Formula  Symmetry  System  Functional  Remark  Result
MoRuTi$_{2}$  Fm$\bar{3}$m  -  DFT-r2SCAN  without LO-TO splitting  ω$_{max}$(Γ) 270 1/cm
AlBInP$_{3}$  Cm  -  rMGGAC  -  effective mass of electrons 0.35 mₑ
MgS$_{2}$  Pa$\bar{3}$  (001) biaxial strain, ε = -1%  PET-OMAD-S (machine-learned potential)  -  directionally averaged lattice thermal conductivity κ$_{L}$ at room temperature 9.545 W m⁻¹ K⁻¹; Tr(κ$_{L}$)/3 at room temperature with zero isotopic mass variance 9.721 W m⁻¹ K⁻¹
Ca8AgAu3  P422  -  N12  doubtful  density of states N(E) averaged over approximately E$_{F}$ ± 0.4 eV 0.760 states/eV per atom
Hg$_{5}$MgSe$_{4}$Te$_{2}$  P3m1  -  PET-OMat-S (machine-learned potential)  -  volume per atom 32.2 Å3/atom
Ge8SSe3Te4  R-3m  -  DFT-HSE06  -  theoretical min. direct gap 0.456 eV; hole effective mass (harmonic mean over directions) 0.039 mₑ
BaCaClP  R3m  -  DFT-r2SCAN  doubtful  hole effective mass (harmonic mean over directions) 1.007 mₑ
As$_{3}$GaIn$_{4}$P$_{2}$  Imm2  -  DFT (LDA)  -  theoretical E$_{gap}$ 0.00 eV
MgSc$_{2}$Se$_{4}$  I$\bar{4}$2m  -  r2SCAN+D3(BJ)-ATM  -  hole effective mass (harmonic mean over directions) 1.708 mₑ
AgGaSe$_{3}$Zn  Cm  -  DFT (LDA)  -  ΔH$_{f}$ -0.48 eV/atom
AlGaPSb  P3m1  -  PET-OMat-S (machine-learned potential)  -  volume per atom 25.1 Å3/atom
LaCdAsO  P4/nmm  -  DFT-r2SCAN  -  volume per atom 20.8 Å3/atom
KCa2TaO5  Immm  -  MACE-MPA-0 (machine-learned potential)  -  ΔH$_{f}$ -2.95 eV/atom
BaCa$_{2}$O$_{3}$  Immm  -  DFT-HSE06  -  mass per unit volume 4.341 g cm⁻³; average nearest-neighbor distance 2.384 Å; a-axis lattice constant 3.645 Å; b-axis lattice constant 4.660 Å; c lattice constant 11.96 Å; ⟨d⟩ from the Ca site to its 5 NNs 2.309 Å
Cd$_{2}$In$_{3}$MgSc$_{6}$  C2/m  -  DFT-r2SCAN  -  ΔH$_{f}$ -0.43 eV/atom
Mg$_{2}$SSe$_{4}$Zn$_{3}$  R3m  (10$\bar{1}$0) biaxial strain, ε = -1.6%  DFT-HSE06  -  theoretical E$_{gap}$ 2.65 eV
Ca$_{2}$F$_{6}$Sr  P$\bar{3}$1m  (0001) biaxial strain, ε = +0.8%  DFT-PBEsol  without LO-TO splitting  ω$_{max}$(Γ) 385 1/cm
Pb$_{6}$S$_{3}$SeTe$_{2}$  C2/m  applied [010]–[100] shear of +3.6%  PET-OMat-S (machine-learned potential)  -  lowest zone-centre optic mode frequency (negative when imaginary) -37.28 1/cm
CMoNbSn  P$\bar{3}$m1  -  OFR2  -  theoretical E$_{gap}$ 0.00 eV
Ca2Pd3In  R-3m  -  DFT-r2SCAN  -  a-axis lattice constant 5.711 Å; c lattice constant 12.91 Å; mass per unit volume 7.027 g cm⁻³; average nearest-neighbor distance 2.852 Å
AgB$_{2}$CuS$_{2}$Se$_{2}$  C2  +1.6% (010) biaxial strain, out-of-plane dimension fixed  LDA+U  -  theoretical min. direct gap 1.929 eV
AsCu$_{2}$SiSr  I4mm  -  DFT-HSE06  -  ΔH$_{f}$ -0.51 eV/atom
Mg$_{2}$N$_{4}$SiSn  I$\bar{4}$2m  -  DFT-PBEsol  -  hole effective mass (harmonic mean over directions) 1.348 mₑ; modulus of rigidity (Hill average) 78.92 GPa; Hill-averaged Young's modulus 203.1 GPa; elastic modulus C$_{11}$ 213.4 GPa; elastic modulus C$_{12}$ 149.7 GPa
CaPd$_{2}$Ti  P4/mmm  -  DFT-PBEsol  -  bulk resistivity at room temperature 22.3 μΩ·cm
Si$_{2}$Sn  Imma  at p = 1 GPa  mBEEF  -  theoretical E$_{gap}$ 0.00 eV
NiAs-type AsTi  -  at p = 2 GPa  PET-OMAD-S (machine-learned potential)  doubtful: it relaxed to a cell whose proportions differ from the given one's by over 8%  volume per atom 16.8 Å3/atom
Al$_{3}$NiRu$_{2}$  Cmmm  -  DFT-r2SCAN  -  density of states N(E) averaged over approximately E$_{F}$ ± 0.2 eV 0.234 states/eV per atom; polarization-averaged intraband plasma energy 4.978 eV; bulk resistivity × MFP, directional mean 15.10 10⁻¹⁶ Ω m²
Br$_{6}$RuZr  P31m  -  TM  -  effective mass of electrons 1.79 mₑ
AsGe$_{2}$Hg$_{2}$P$_{3}$  C2  -  PET-MAD-S 1.6 (machine-learned potential)  -  modulus of rigidity (Hill average) 34.02 GPa; Hill-averaged Young's modulus 87.71 GPa; Poisson's ratio (Hill) 0.289; polycrystalline longitudinal sound velocity 4.228 km/s; S-wave velocity of the polycrystalline material 2.302 km/s; Debye temperature (elastic) 268.5 K
HfTi5In2  Cmmm  -  DFT-HSE06  -  volume per atom 18.7 Å3/atom
Cl$_{6}$NaRbSn$_{2}$  R3  fixed KNaSn$_{2}$Cl$_{6}$ cell  DFT-r2SCAN  -  lowest zone-centre optic mode frequency (negative when imaginary) 42.95 1/cm; direction-averaged optical dielectric constant 3.127; mean long-wavelength refractive index 1.768; double refraction (n$_{e}$ − n$_{o}$) -0.025
Ge$_{2}$PtZr  P4/nmm  -  MACE-MPA-0 (machine-learned potential)  without LO-TO splitting  ω$_{max}$(Γ) 218 1/cm